First-principles data

Compound & Symmetry & Theory & Enthalpy of formation [eV per atom] \\
\hline
La4Mn3O12 & Im-3m & r2SCAN & -2.91 \\